Computed values

With r2SCAN+rVV10, we obtain for the reaction Se-Se + HCl → Se-Cl + H-Se of one molecule with one Se-Se bond in As2Se3 in the amorphous state (at one 2.36 Å bond picked for a low transition state, with the attacked Se bonded to 1 Se and 1 As, and the leaving Se to 1 Se and 1 As at an angle of 99° to the bond, with the molecule beside it, before it reacts) (remark: a learned potential made the glass) a QTAIM charge of the attacked Se center of -0.16 e, a Bader charge of the leaving selenium of -0.13 e, a Bader charge on the Cl atom of the molecule of -0.43 e and a net atomic charge of the transferred H from Bader analysis of 0.32 e.